According to HSE06, PdCo2Fe3 [No. 123] has a DOS within ~0.2 eV of EF of 0.197 states/eV per atom, a spin polarization near EF of -0.87 % and a highest spin moment of any atom of 3.463 μ_B.